First-principles data

* In₂NP (space group P6̄m2): PBE+D4 mean carrier speed at the Fermi energy 2.298 10⁵ m/s
* InTe (indium telluride), free-standing 2D crystal: DFT (LDA) ionisation energy 5.64 eV